DFT results

Crystal; Space group; System; Method; Shortest interatomic distance from As in the bulk crystal (charge state 0) [Å]; Lowdin charge of As, bulk defect in charge state 0 [e]; Hirshfeld magnetic moment of As in the bulk in charge state 0 [μ_B]; V_rel in bulk (charge state 0) [Å³]
Si (silicon); Fd-3m, cubic; As interstitial at the 30° Shockley partial dislocation, Burgers vector 1/6⟨112⟩, line along ⟨110⟩, glide plane (111), core structure: glide set, with its core atoms paired along the line, one defect per 15.4 Å of line; DFT (r2SCAN); 2.26; -0.04; 0.35; 19.9